Computed values

4H-Si (P63/mmc) by Tersoff (force field) (remark: without LO-TO splitting) -> highest zone-center phonon frequency 536 cm-1; vs observed: Si (Fd-3m): highest zone-centre phonon 520 cm⁻¹ (Raman scattering)
SnPbP2 (P3m1, #156) by PET-OMAD-S+D3(BJ) (machine-learned potential) (remark: without LO-TO splitting) -> highest zone-center phonon frequency 371 cm-1